formula  space group  functional  result
CsCuS2O8  P-1  DFT (r2SCAN)  electron effective mass at 10° from the a axis 12 m0
CaAl12Si4O27  P-3  DFT (r2SCAN)  electron effective mass in the ab plane 0.45 m0; c-axis electron effective mass 0.51 m0
C5H3AgBrNO3S  C2/c  r2SCAN+rVV10  electron effective mass along b 2.5 m0; me* (5° from a*) 2.6 m0; electron effective mass along a direction 5° from [001] 3.1 m0
ScAgSe2  R3m  DFT (r2SCAN)  electron effective mass in the ab plane 0.63 m0; c-axis electron effective mass 1.0 m0
AuO  P21/c  DFT (r2SCAN)  electron m* at 4° relative to [10−1] 0.42 m0; [101]-direction electron mass 1.4 m0; electron effective mass along b 3.9 m0
ZnHo2BaO5  Pnma  DFT (r2SCAN)  electron effective mass along b 0.69 m0; c-axis electron effective mass 0.91 m0; effective mass of electrons along the crystallographic a axis 1.6 m0
C16H13NO2S  Cc  r2SCAN+rVV10  electron effective mass in a direction tilted 14 degrees from the perpendicular to the ab plane 1.5 m0; electron effective mass at 14° from the a axis 7.7 m0; electron effective mass along b 37 m0
Rb2AgBaCl5  Cmc21  r2SCAN+rVV10  effective mass of electrons along the crystallographic a axis 0.38 m0; c-axis electron effective mass 0.49 m0; electron effective mass along b 0.61 m0
K3Ag2O4  Cmcm  DFT (r2SCAN)  effective mass of electrons along the crystallographic a axis 2.4 m0; c-axis electron effective mass 2.8 m0
PuLi2Rb3Br9  P-3m1  r2SCAN+rVV10  c-axis electron effective mass 16 m0
C8H7BF3K  Pca21  r2SCAN+rVV10  c-axis electron effective mass 2.3 m0; effective mass of electrons along the crystallographic a axis 2.6 m0
Na2ZnMn2O6  C2/m  r2SCAN+U  electron effective mass along b 1.8 m0; electron effective mass at 6° from the a axis 2.6 m0; electron effective mass in a direction tilted 6 degrees from the perpendicular to the ab plane 4.0 m0
K2GeBr2Cl2  I4/mmm  r2SCAN+rVV10  electron effective mass in the ab plane 0.21 m0; c-axis electron effective mass 6.5 m0
PuNa2KO5  Immm  DFT (r2SCAN)  effective mass of electrons along the crystallographic a axis 2.1 m0; electron effective mass along b 6.6 m0
La3TaO7  Cmmm  DFT (r2SCAN)  c-axis electron effective mass 0.45 m0; electron effective mass along b 3.0 m0; effective mass of electrons along the crystallographic a axis 4.3 m0
PdCoLiF6  P42nm  r2SCAN+U  electron effective mass in the ab plane 2.1 m0
TlScSe2  P63/mmc  r2SCAN+rVV10  electron effective mass in the ab plane 0.80 m0; c-axis electron effective mass 2.5 m0
WVZn2O6  P21/c  r2SCAN+U  electron effective mass along b 1.3 m0; electron effective mass at 3° from the a axis 1.4 m0; electron effective mass in a direction tilted 3 degrees from the perpendicular to the ab plane 13 m0
CmH2At  R-3m  r2SCAN+rVV10  electron effective mass in the ab plane 2.2 m0; c-axis electron effective mass 9.5 m0
BiMgMnO6  P-1  DFT (r2SCAN)  electron effective mass along a direction 11° from [001] 0.87 m0; electron effective mass at 12° from the a axis 3.1 m0; effective electron mass at 12° to the b* axis 4.6 m0
K7O2I2Cl  I4/mmm  r2SCAN+rVV10  electron effective mass in the ab plane 0.40 m0; c-axis electron effective mass 0.44 m0
CdCaSbI  R-3m  r2SCAN+rVV10  electron effective mass in the ab plane 0.12 m0; c-axis electron effective mass 31 m0
aluminium monosulfide  Pnnm  DFT (r2SCAN)  c-axis electron effective mass 0.70 m0; effective mass of electrons along the crystallographic a axis 1.8 m0; electron effective mass along b 4.0 m0
Cs3Sb2I9  P-3m1  r2SCAN+rVV10  electron effective mass in the ab plane 0.27 m0; c-axis electron effective mass 0.33 m0
C22H15NOS  P-1  r2SCAN+rVV10  electron m* at 10° relative to [1−10] 6.2 m0; electron m* at 10° relative to [110] 9.8 m0; electron effective mass in a direction tilted 9 degrees from the perpendicular to the ab plane 21 m0
ilmenite-type ZnTiO3  R-3  DFT (r2SCAN)  electron effective mass in the ab plane 3.0 m0; c-axis electron effective mass 7.0 m0
LaCrTeO6  P-31c  r2SCAN+U  electron effective mass in the ab plane 1.1 m0; c-axis electron effective mass 2.7 m0
Cs2CuSe2O8  P-1  DFT (r2SCAN)  effective mass of electrons along the crystallographic a axis 18 m0
C18H14Cl2N2O2  P-1  r2SCAN+rVV10  electron effective mass at 8° from the a axis 5.6 m0; effective electron mass at 3° to the b* axis 10 m0; electron effective mass along a direction 19° from [001] 22 m0
MnZnMg6O8  P4/mmm  r2SCAN+U  electron effective mass in the ab plane 0.36 m0; c-axis electron effective mass 0.39 m0
Dion–Jacobson Nb3Ba2CsO10  -  DFT (r2SCAN)  electron effective mass in the ab plane 0.31 m0
NaBiS2O8  P21/m  DFT (r2SCAN)  me* (4° from a*) 0.81 m0; electron effective mass along b 2.0 m0; electron effective mass along a direction 4° from [001] 2.4 m0